Crystal & Space group & System & measured & Theory & Result \\
\hline
AlTi$_2$N & P6$_3$/mmc & - & resistivity = 34.3 μΩ cm (300 K, residual resistivity ratio 2.8) & r2SCAN & intrinsic resistivity at 300 K 18.2 μΩ cm \\
L12 In$_3$Y & - & at 6 GPa & - & PBEsol & electron-phonon coupling constant λ 0.376; 300 K electron mean free path 11.97 nm \\